Relaxed structures from a DFT study of these cases:
- H2 adsorbed on a full inhibitor layer of aniline (bound by aniline → C6H6N* + ½ H2; 2.7 per nm²) on bare W(110)
- the reaction C6H6N* + H2 → aniline + H* at a full inhibitor layer of aniline (bound by aniline → C6H6N* + ½ H2; 2.7 per nm²) on bare W(110)

They can include metastable forms and reference structures, such as a clean host or a free molecule. Learned potentials proposed many of the starting structures, and made any amorphous part.

A slab (C24H24N4W84), relaxed in r2SCAN+rVV10 with the first 42 atoms held:
136
Lattice="12.9382 0 0 -5.9863 11.47 0 0 0 27.5" pbc="T T F"
W 3.862 0.273 6
W 11.586 0.819 6
W 6.373 1.365 6
W 1.159 1.912 6
W 8.883 2.458 6
W 3.669 3.004 6
W -1.545 3.55 6
W 6.179 4.096 6
W 0.965 4.643 6
W 8.69 5.189 6
W 3.476 5.735 6
W -1.738 6.281 6
W 5.986 6.827 6
W 0.772 7.374 6
W 8.497 7.92 6
W 3.283 8.466 6
W -1.931 9.012 6
W 5.793 9.558 6
W 0.579 10.104 6
W -4.635 10.651 6
W 3.09 11.197 6
W 0 0 8.235
W 7.724 0.546 8.235
W 2.51 1.092 8.235
W 10.235 1.639 8.235
W 5.021 2.185 8.235
W -0.193 2.731 8.235
W 7.531 3.277 8.235
W 2.317 3.823 8.235
W 10.042 4.37 8.235
W 4.828 4.916 8.235
W -0.386 5.462 8.235
W 7.338 6.008 8.235
W 2.124 6.554 8.235
W -3.09 7.101 8.235
W 4.635 7.647 8.235
W -0.579 8.193 8.235
W 7.145 8.739 8.235
W 1.931 9.285 8.235
W -3.283 9.832 8.235
W 4.441 10.378 8.235
W -0.772 10.924 8.235
W 3.871 0.272 10.446
W 0.76 7.402 10.432
W 3.288 8.452 10.443
W 0.59 10.107 10.433
W 3.114 11.17 10.418
W 11.592 0.84 10.461
W 6.351 1.363 10.464
W 1.153 1.915 10.527
W 8.889 2.464 10.479
W 3.638 3.012 10.481
W -1.551 3.553 10.452
W 6.2 4.077 10.46
W 0.964 4.646 10.494
W 8.695 5.186 10.479
W 3.461 5.743 10.485
W -1.754 6.291 10.479
W 5.996 6.819 10.462
W 8.493 7.921 10.494
W -1.934 9.022 10.485
W 5.808 9.554 10.518
W -4.629 10.653 10.506
W 7.851 0.532 12.583
W 10.258 1.714 12.604
W 4.846 4.866 12.633
W -0.388 5.517 12.555
W -0.601 8.244 12.629
W -3.283 9.801 12.644
W 4.407 10.415 12.579
W 2.63 1.066 12.7
W 5.033 2.157 12.653
W -0.18 2.771 12.684
W 7.512 3.281 12.714
W 9.99 4.369 12.674
W 7.299 5.995 12.657
W 2.07 6.566 12.657
W -3.039 7.109 12.721
W 4.621 7.629 12.715
W 7.097 8.734 12.705
W 1.925 9.244 12.67
W -0.688 10.932 12.704
W 12.79 0.013 12.828
W 2.275 3.902 12.857
N 6.297 2.159 14.362
N 2.671 5.565 14.412
N 0.994 3.123 14.462
N 9.957 5.703 14.461
C 6.635 0.761 14.551
C 4.046 5.987 14.581
C -5.098 10.382 14.627
C -3.747 11.05 14.586
C 8.05 0.48 14.744
C 1.003 1.721 14.689
C 2.466 10.538 14.674
C 2.284 1.042 14.816
C 4.995 4.914 14.818
C 5.809 7.697 14.822
C 0.083 9.829 14.77
C -0.367 11.214 14.848
C 6.411 5.274 14.852
H 9.058 5.461 14.867
C 6.836 6.643 14.879
C 4.399 7.365 14.879
C 1.509 9.469 14.852
C -0.232 1.069 15.016
H 7.884 9.351 14.988
H 3.489 10.341 15.02
H -0.779 7.121 15.062
H -2.964 10.505 15.124
C 6.673 11.13 15.073
H 6.047 2.646 15.223
H 0.594 3.673 15.219
H -0.603 9.109 15.217
H 8.664 1.192 15.289
H 11.857 1.671 15.318
H 7.082 4.549 15.307
H 2.132 5.509 15.274
H 6.058 8.624 15.325
H 4.638 4.054 15.379
C -1.998 5.408 15.436
H 7.743 6.878 15.428
H 3.7 8.011 15.397
H 4.76 0.01 15.457
H 2.991 1.456 15.53
H 1.774 8.62 15.474
H 5.83 10.626 15.528
C -0.869 6.208 15.635
H 9.899 3.658 16.117
C -2.166 4.286 16.268
C 0.07 5.888 16.617
H 0.909 6.557 16.782
C -1.23 3.971 17.239
C -0.095 4.766 17.417
H -1.383 3.099 17.865
H 0.63 4.523 18.184

A slab (C24H26N4W84), relaxed in r2SCAN+rVV10 with the first 42 atoms held:
138
Lattice="12.9382 0 0 -5.9863 11.47 0 0 0 27.5" pbc="T T F"
W 3.862 0.273 6
W 11.586 0.819 6
W 6.373 1.365 6
W 1.159 1.912 6
W 8.883 2.458 6
W 3.669 3.004 6
W -1.545 3.55 6
W 6.179 4.096 6
W 0.965 4.643 6
W 8.69 5.189 6
W 3.476 5.735 6
W -1.738 6.281 6
W 5.986 6.827 6
W 0.772 7.374 6
W 8.497 7.92 6
W 3.283 8.466 6
W -1.931 9.012 6
W 5.793 9.558 6
W 0.579 10.104 6
W -4.635 10.651 6
W 3.09 11.197 6
W 0 0 8.235
W 7.724 0.546 8.235
W 2.51 1.092 8.235
W 10.235 1.639 8.235
W 5.021 2.185 8.235
W -0.193 2.731 8.235
W 7.531 3.277 8.235
W 2.317 3.823 8.235
W 10.042 4.37 8.235
W 4.828 4.916 8.235
W -0.386 5.462 8.235
W 7.338 6.008 8.235
W 2.124 6.554 8.235
W -3.09 7.101 8.235
W 4.635 7.647 8.235
W -0.579 8.193 8.235
W 7.145 8.739 8.235
W 1.931 9.285 8.235
W -3.283 9.832 8.235
W 4.441 10.378 8.235
W -0.772 10.924 8.235
W 3.871 0.272 10.445
W 0.76 7.403 10.433
W 3.288 8.452 10.444
W 0.59 10.108 10.432
W 3.114 11.17 10.419
W 11.592 0.84 10.461
W 6.351 1.363 10.463
W 1.154 1.915 10.528
W 8.889 2.464 10.479
W 3.637 3.012 10.481
W -1.551 3.552 10.452
W 6.2 4.077 10.46
W 0.964 4.646 10.494
W 8.695 5.185 10.479
W 3.46 5.744 10.485
W -1.754 6.291 10.479
W 5.996 6.819 10.462
W 8.493 7.921 10.494
W -1.934 9.022 10.486
W 5.809 9.554 10.517
W -4.628 10.653 10.507
W 7.85 0.533 12.582
W 10.258 1.714 12.605
W 4.846 4.865 12.632
W -0.388 5.517 12.555
W -0.601 8.244 12.63
W -3.283 9.801 12.646
W 4.407 10.415 12.579
W 2.631 1.066 12.701
W 5.034 2.157 12.652
W -0.18 2.771 12.685
W 7.512 3.281 12.714
W 9.99 4.368 12.674
W 7.3 5.995 12.657
W 2.07 6.566 12.658
W -3.038 7.109 12.721
W 4.622 7.629 12.715
W 7.098 8.735 12.704
W 1.925 9.243 12.673
W -0.688 10.932 12.704
W 12.79 0.013 12.829
W 2.275 3.902 12.857
N 6.299 2.155 14.361
N 2.673 5.564 14.412
C 6.638 0.757 14.55
N 0.995 3.124 14.463
N 9.953 5.701 14.461
C 4.048 5.983 14.581
C -5.094 10.382 14.629
C -3.744 11.052 14.589
C 8.054 0.478 14.744
C 1.005 1.722 14.69
C 2.472 10.536 14.676
C 2.286 1.044 14.818
C 4.997 4.91 14.817
C 5.813 7.693 14.821
C 0.091 9.823 14.764
C -0.364 11.209 14.845
C 6.413 5.269 14.851
H 9.053 5.461 14.864
C 6.839 6.638 14.878
C 4.402 7.363 14.879
C 1.516 9.467 14.853
C -0.23 1.069 15.016
H 7.889 9.353 14.993
H 3.495 10.341 15.023
H -0.768 7.101 15.055
H -2.96 10.508 15.125
C 6.676 11.13 15.073
H 6.05 2.641 15.223
H 0.596 3.675 15.22
H -0.596 9.1 15.207
H 8.667 1.192 15.287
H 11.859 1.671 15.319
H 7.083 4.543 15.305
H 2.137 5.504 15.277
H 6.063 8.62 15.324
H 4.639 4.048 15.373
C -2.005 5.402 15.437
H 7.745 6.872 15.429
H 3.705 8.008 15.399
H 4.767 0.001 15.46
H 2.992 1.461 15.531
H 1.781 8.618 15.476
H 5.834 10.626 15.53
C -0.868 6.192 15.633
H 9.876 3.664 16.125
C -2.184 4.285 16.273
C 0.068 5.867 16.617
H 0.914 6.527 16.777
C -1.252 3.965 17.246
H 3.703 5.662 17.301
C -0.108 4.749 17.42
H -1.412 3.097 17.875
H 3.257 5.565 17.889
H 0.614 4.502 18.188

A slab (C24H26N4W84), relaxed in r2SCAN+rVV10 with the first 42 atoms held:
138
Lattice="12.9382 0 0 -5.9863 11.47 0 0 0 27.5" pbc="T T F"
W 3.862 0.273 6
W 11.586 0.819 6
W 6.373 1.365 6
W 1.159 1.912 6
W 8.883 2.458 6
W 3.669 3.004 6
W -1.545 3.55 6
W 6.179 4.096 6
W 0.965 4.643 6
W 8.69 5.189 6
W 3.476 5.735 6
W -1.738 6.281 6
W 5.986 6.827 6
W 0.772 7.374 6
W 8.497 7.92 6
W 3.283 8.466 6
W -1.931 9.012 6
W 5.793 9.558 6
W 0.579 10.104 6
W -4.635 10.651 6
W 3.09 11.197 6
W 0 0 8.235
W 7.724 0.546 8.235
W 2.51 1.092 8.235
W 10.235 1.639 8.235
W 5.021 2.185 8.235
W -0.193 2.731 8.235
W 7.531 3.277 8.235
W 2.317 3.823 8.235
W 10.042 4.37 8.235
W 4.828 4.916 8.235
W -0.386 5.462 8.235
W 7.338 6.008 8.235
W 2.124 6.554 8.235
W -3.09 7.101 8.235
W 4.635 7.647 8.235
W -0.579 8.193 8.235
W 7.145 8.739 8.235
W 1.931 9.285 8.235
W -3.283 9.832 8.235
W 4.441 10.378 8.235
W -0.772 10.924 8.235
W 3.871 0.272 10.445
W 0.76 7.403 10.433
W 3.287 8.452 10.444
W 0.59 10.108 10.431
W 3.114 11.17 10.419
W 11.592 0.84 10.462
W 6.351 1.363 10.464
W 1.153 1.915 10.528
W 8.889 2.463 10.48
W 3.637 3.012 10.48
W -1.551 3.552 10.452
W 6.199 4.077 10.46
W 0.964 4.646 10.495
W 8.696 5.185 10.479
W 3.46 5.743 10.485
W -1.753 6.291 10.479
W 5.996 6.819 10.461
W 8.494 7.92 10.494
W -1.934 9.022 10.485
W 5.809 9.554 10.518
W -4.629 10.653 10.507
W 7.851 0.532 12.585
W 10.259 1.714 12.606
W 4.844 4.866 12.631
W -0.387 5.517 12.554
W -0.603 8.246 12.629
W -3.283 9.8 12.644
W 4.405 10.415 12.58
W 2.629 1.067 12.699
W 5.032 2.157 12.653
W -0.178 2.771 12.687
W 7.511 3.279 12.715
W 9.991 4.367 12.674
W 7.3 5.994 12.652
W 2.071 6.565 12.659
W -3.035 7.108 12.723
W 4.622 7.63 12.713
W 7.098 8.732 12.706
W 1.924 9.242 12.673
W -0.688 10.932 12.703
W 12.787 0.011 12.829
W 2.276 3.903 12.861
N 6.292 2.149 14.364
N 2.677 5.564 14.415
N 0.994 3.124 14.47
N 9.944 5.7 14.462
C 6.633 0.75 14.552
C 4.052 5.986 14.584
C -5.101 10.382 14.626
C -3.75 11.05 14.583
C 8.049 0.474 14.747
C 1.002 1.723 14.697
C 2.469 10.533 14.675
C 2.282 1.041 14.815
C 5.005 4.916 14.815
C 6.419 5.278 14.848
H 9.034 5.47 14.846
C 5.811 7.701 14.817
C 0.09 9.812 14.754
C -0.369 11.198 14.844
C 6.84 6.649 14.873
C 4.402 7.366 14.877
C 1.516 9.46 14.851
C -0.233 1.07 15.019
H -0.682 6.983 15.031
H 7.884 9.353 14.991
H 3.493 10.339 15.02
H -2.966 10.504 15.119
C 6.671 11.131 15.072
H 6.045 2.636 15.227
H 0.58 3.677 15.218
H -0.596 9.081 15.188
H 8.661 1.188 15.291
H 11.856 1.673 15.325
H 7.092 4.555 15.304
H 2.139 5.508 15.278
H 6.057 8.628 15.32
H 4.652 4.054 15.372
H 7.746 6.887 15.424
H 3.703 8.01 15.397
H 2.996 1.451 15.524
C -2.046 5.389 15.463
H 1.78 8.614 15.477
H 5.829 10.626 15.528
H -1.223 11.457 15.462
C -0.865 6.113 15.652
H 9.72 3.743 16.191
C 10.631 4.317 16.336
C 0.026 5.771 16.671
H 0.908 6.385 16.828
H 2.722 3.548 16.896
C -1.421 3.982 17.345
H 3.114 3.66 17.518
C -0.238 4.704 17.519
H 11.285 3.158 18.009
H 0.447 4.45 18.317

A slab (C24H24N4W84), relaxed in r2SCAN+rVV10 with the first 42 atoms held:
136
Lattice="12.9382 0 0 -5.9863 11.47 0 0 0 27.5" pbc="T T F"
W 3.862 0.273 6
W 11.586 0.819 6
W 6.373 1.365 6
W 1.159 1.912 6
W 8.883 2.458 6
W 3.669 3.004 6
W -1.545 3.55 6
W 6.179 4.096 6
W 0.965 4.643 6
W 8.69 5.189 6
W 3.476 5.735 6
W -1.738 6.281 6
W 5.986 6.827 6
W 0.772 7.374 6
W 8.497 7.92 6
W 3.283 8.466 6
W -1.931 9.012 6
W 5.793 9.558 6
W 0.579 10.104 6
W -4.635 10.651 6
W 3.09 11.197 6
W 0 0 8.235
W 7.724 0.546 8.235
W 2.51 1.092 8.235
W 10.235 1.639 8.235
W 5.021 2.185 8.235
W -0.193 2.731 8.235
W 7.531 3.277 8.235
W 2.317 3.823 8.235
W 10.042 4.37 8.235
W 4.828 4.916 8.235
W -0.386 5.462 8.235
W 7.338 6.008 8.235
W 2.124 6.554 8.235
W -3.09 7.101 8.235
W 4.635 7.647 8.235
W -0.579 8.193 8.235
W 7.145 8.739 8.235
W 1.931 9.285 8.235
W -3.283 9.832 8.235
W 4.441 10.378 8.235
W -0.772 10.924 8.235
W 3.872 0.272 10.445
W 0.76 7.403 10.433
W 3.287 8.452 10.444
W 0.59 10.108 10.432
W 3.114 11.17 10.419
W 11.592 0.84 10.461
W 6.351 1.363 10.463
W 1.154 1.915 10.527
W 8.889 2.463 10.48
W 3.637 3.012 10.48
W -1.551 3.552 10.452
W 6.2 4.077 10.46
W 0.964 4.646 10.494
W 8.695 5.185 10.479
W 3.46 5.743 10.485
W -1.753 6.291 10.479
W 5.996 6.819 10.462
W 8.493 7.92 10.494
W -1.934 9.022 10.486
W 5.809 9.553 10.517
W -4.628 10.653 10.506
W 7.852 0.532 12.585
W 10.259 1.714 12.604
W 4.846 4.865 12.633
W -0.388 5.517 12.555
W -0.603 8.244 12.629
W -3.283 9.8 12.644
W 4.406 10.415 12.58
W 2.631 1.066 12.7
W 5.033 2.157 12.653
W -0.179 2.771 12.685
W 7.512 3.28 12.714
W 9.99 4.368 12.674
W 7.299 5.995 12.657
W 2.069 6.566 12.658
W -3.037 7.108 12.722
W 4.621 7.629 12.715
W 7.098 8.734 12.704
W 1.924 9.243 12.674
W -0.687 10.932 12.704
W 12.789 0.012 12.829
W 2.275 3.902 12.858
N 6.294 2.153 14.363
N 2.672 5.565 14.413
N 0.994 3.124 14.463
N 9.954 5.7 14.462
C 6.635 0.754 14.55
C 4.048 5.985 14.582
C -5.098 10.383 14.626
C -3.747 11.051 14.586
C 8.052 0.479 14.745
C 1.003 1.722 14.69
C 2.473 10.538 14.671
C 2.283 1.043 14.816
C 4.995 4.91 14.817
C 5.813 7.692 14.82
C 0.094 9.818 14.758
C -0.365 11.203 14.844
C 6.411 5.267 14.85
H 9.053 5.46 14.863
C 6.839 6.636 14.877
C 4.403 7.363 14.879
C 1.52 9.464 14.851
C -0.232 1.07 15.016
H 7.885 9.353 14.988
H 3.497 10.346 15.016
H -0.754 7.084 15.06
H -2.963 10.506 15.122
C 6.673 11.131 15.073
H 6.044 2.639 15.225
H 0.593 3.675 15.219
H -0.592 9.092 15.198
H 8.663 1.193 15.291
H 11.857 1.672 15.319
H 7.081 4.541 15.304
H 2.134 5.506 15.276
H 6.065 8.619 15.321
H 4.636 4.051 15.377
C -2.008 5.396 15.441
H 7.745 6.869 15.428
H 3.707 8.009 15.399
H 2.992 1.457 15.529
H 1.785 8.62 15.48
H 5.832 10.626 15.529
H -1.22 11.461 15.462
C -0.865 6.177 15.64
H 9.859 3.666 16.127
C -2.196 4.281 16.277
C 0.065 5.845 16.626
H 0.914 6.501 16.791
C -1.268 3.953 17.251
C -0.12 4.729 17.43
H -1.437 3.086 17.88
H 0.599 4.477 18.199

A slab (C18H19N3W84), relaxed in r2SCAN+rVV10 with the first 42 atoms held:
124
Lattice="12.9382 0 0 -5.9863 11.47 0 0 0 27.5" pbc="T T F"
W 3.862 0.273 6
W 11.586 0.819 6
W 6.373 1.365 6
W 1.159 1.912 6
W 8.883 2.458 6
W 3.669 3.004 6
W -1.545 3.55 6
W 6.179 4.096 6
W 0.965 4.643 6
W 8.69 5.189 6
W 3.476 5.735 6
W -1.738 6.281 6
W 5.986 6.827 6
W 0.772 7.374 6
W 8.497 7.92 6
W 3.283 8.466 6
W -1.931 9.012 6
W 5.793 9.558 6
W 0.579 10.104 6
W -4.635 10.651 6
W 3.09 11.197 6
W 0 0 8.235
W 7.724 0.546 8.235
W 2.51 1.092 8.235
W 10.235 1.639 8.235
W 5.021 2.185 8.235
W -0.193 2.731 8.235
W 7.531 3.277 8.235
W 2.317 3.823 8.235
W 10.042 4.37 8.235
W 4.828 4.916 8.235
W -0.386 5.462 8.235
W 7.338 6.008 8.235
W 2.124 6.554 8.235
W -3.09 7.101 8.235
W 4.635 7.647 8.235
W -0.579 8.193 8.235
W 7.145 8.739 8.235
W 1.931 9.285 8.235
W -3.283 9.832 8.235
W 4.441 10.378 8.235
W -0.772 10.924 8.235
W 0.753 7.401 10.444
W 3.281 8.46 10.44
W 0.576 10.111 10.446
W 3.115 11.17 10.425
W 3.848 0.292 10.476
W 11.597 0.821 10.47
W 6.341 1.36 10.47
W 1.168 1.931 10.49
W 8.887 2.454 10.478
W 3.648 3.026 10.468
W -1.539 3.546 10.474
W 6.201 4.072 10.46
W 0.968 4.659 10.49
W 8.703 5.183 10.48
W 3.463 5.76 10.475
W -1.748 6.285 10.49
W 6 6.813 10.453
W 8.493 7.919 10.491
W -1.941 9.03 10.498
W 5.795 9.537 10.497
W -4.637 10.643 10.489
W 7.845 0.528 12.565
W 2.52 1.137 12.629
W 4.863 4.869 12.631
W -0.358 5.496 12.613
W 7.308 5.987 12.65
W -0.595 8.231 12.634
W -3.323 9.814 12.642
W 4.451 10.42 12.587
W 6.94 11.458 12.637
W 10.273 1.676 12.658
W 5.002 2.156 12.667
W -0.158 2.766 12.66
W 7.5 3.272 12.699
W 2.303 3.855 12.743
W 9.99 4.375 12.696
W 2.095 6.583 12.654
W -3.044 7.112 12.734
W 4.635 7.62 12.708
W 7.106 8.741 12.699
W 1.937 9.258 12.677
W -0.736 10.92 12.757
H 11.091 2.963 13.757
N 6.32 2.17 14.351
N 2.725 5.539 14.369
N -2.928 5.698 14.45
C 6.675 0.78 14.552
C 4.099 5.978 14.571
C 2.529 10.573 14.64
C 8.101 0.513 14.715
C 5.044 4.906 14.82
C 5.897 7.676 14.756
C 0.151 9.854 14.832
C 6.458 5.252 14.884
H 9.141 5.488 14.93
C 6.898 6.605 14.878
C 4.469 7.371 14.853
C 1.578 9.499 14.854
C -0.306 11.229 14.893
H 3.56 10.392 14.978
H -0.91 7.327 15.052
H 8.723 1.229 15.248
H 6.074 2.658 15.212
H 2.169 5.412 15.215
H 6.194 8.638 15.181
H 4.669 4.033 15.346
H 7.127 4.515 15.318
H -0.516 9.141 15.307
C -1.855 5.447 15.353
H 7.813 6.857 15.403
H 3.802 8.017 15.41
H 4.802 0.019 15.472
C -0.81 6.358 15.522
H 1.871 8.662 15.478
H 10.271 3.571 16.012
C -1.852 4.278 16.13
C 0.235 6.088 16.411
H 1.009 6.834 16.559
C -0.809 4.007 16.996
C 0.252 4.906 17.132
H -0.814 3.086 17.566
H 1.062 4.693 17.819

A slab (C18H19N3W84), relaxed in r2SCAN+rVV10 with the first 42 atoms held:
124
Lattice="12.9382 0 0 -5.9863 11.47 0 0 0 27.5" pbc="T T F"
W 3.862 0.273 6
W 11.586 0.819 6
W 6.373 1.366 6
W 1.159 1.912 6
W 8.883 2.458 6
W 3.669 3.004 6
W -1.545 3.55 6
W 6.18 4.096 6
W 0.966 4.643 6
W 8.69 5.189 6
W 3.476 5.735 6
W -1.738 6.281 6
W 5.986 6.827 6
W 0.772 7.374 6
W 8.497 7.92 6
W 3.283 8.466 6
W -1.931 9.012 6
W 5.793 9.558 6
W 0.579 10.104 6
W -4.635 10.651 6
W 3.09 11.197 6
W 0 0 8.235
W 7.724 0.546 8.235
W 2.51 1.092 8.235
W 10.235 1.639 8.235
W 5.021 2.185 8.235
W -0.193 2.731 8.235
W 7.531 3.277 8.235
W 2.317 3.823 8.235
W 10.042 4.37 8.235
W 4.828 4.916 8.235
W -0.386 5.462 8.235
W 7.338 6.008 8.235
W 2.124 6.554 8.235
W -3.09 7.1 8.235
W 4.635 7.647 8.235
W -0.579 8.193 8.235
W 7.145 8.739 8.235
W 1.931 9.285 8.235
W -3.283 9.832 8.235
W 4.442 10.378 8.235
W -0.772 10.924 8.235
W 0.751 7.401 10.445
W 3.28 8.459 10.441
W 0.573 10.11 10.446
W 3.115 11.167 10.422
W 3.849 0.291 10.477
W 11.597 0.822 10.474
W 6.342 1.361 10.47
W 1.169 1.931 10.491
W 8.887 2.454 10.476
W 3.651 3.026 10.469
W -1.535 3.546 10.473
W 6.201 4.073 10.461
W 0.969 4.661 10.488
W 8.704 5.181 10.475
W 3.463 5.759 10.473
W -1.748 6.286 10.488
W 5.999 6.812 10.452
W 8.49 7.92 10.49
W -1.944 9.029 10.499
W 5.797 9.538 10.497
W -4.638 10.643 10.492
W 7.851 0.524 12.554
W 2.539 1.139 12.631
W -0.16 2.764 12.649
W 4.862 4.867 12.635
W -0.373 5.483 12.624
W -0.597 8.225 12.636
W -3.329 9.819 12.643
W 4.432 10.394 12.584
W 10.268 1.686 12.664
W 5.021 2.156 12.668
W 7.518 3.278 12.697
W 2.308 3.843 12.734
W 9.998 4.365 12.669
W 7.307 5.985 12.652
W 2.088 6.576 12.652
W -3.058 7.112 12.721
W 4.634 7.618 12.708
W 7.094 8.747 12.699
W 1.926 9.25 12.681
W 6.933 11.452 12.664
W -0.738 10.915 12.76
H 11.954 1.448 13.764
N 6.354 2.179 14.346
N 2.743 5.532 14.359
N -2.906 5.674 14.421
C 6.718 0.793 14.552
C 4.114 5.975 14.569
C 2.568 10.581 14.608
C 8.145 0.525 14.698
C 5.062 4.903 14.822
C 5.907 7.676 14.752
C 0.195 9.869 14.847
C 6.474 5.255 14.898
H 9.187 5.448 14.938
C 6.907 6.607 14.886
C 4.478 7.369 14.852
C 1.619 9.511 14.856
H 3.607 10.398 14.931
C -0.263 11.242 14.893
H -1.014 7.398 15.073
H 8.775 1.236 15.232
H 6.104 2.668 15.205
H 2.188 5.392 15.204
H 6.202 8.641 15.17
H 7.147 4.52 15.331
C -1.781 5.428 15.261
H -0.468 9.159 15.33
H 4.687 4.032 15.352
H 7.832 6.864 15.388
H 3.812 8.011 15.416
H 4.852 0.034 15.483
C -0.804 6.408 15.459
H 1.922 8.68 15.484
H 10.523 3.448 15.794
C -1.661 4.211 15.954
C 0.277 6.171 16.318
H 0.993 6.964 16.498
C -0.584 3.976 16.787
C 0.398 4.956 16.969
H -0.499 3.024 17.296
H 1.232 4.772 17.635
